Computed values

DFT-r2SCAN run on a-InGaZnO4 at a low density of 5.53 g/cm³, In atom (neighbours O at 2.05, 2.07, 2.08, 2.15 and 2.44 Å; nearest metal Zn at 3.00 Å; 4.94 Å from the defect) at an O vacancy (charge +1; the missing O was bonded to 1 In, 1 Ga and 1 Zn; nearest metals Ga at 1.7 Å, Zn at 1.9 Å, In at 2.3 Å, Ga at 2.8 Å and Ga at 3.3 Å) (remark: a learned potential made the glass; this form is never the stable one in HSE06) finished: Ns↑ − Ns↓ in the atom's PAW sphere = 0.003 electrons, atomic p spin population (PAW sphere) = 0.004 electrons, d component of the site-projected spin magnetisation (PAW sphere) = 0.001 electrons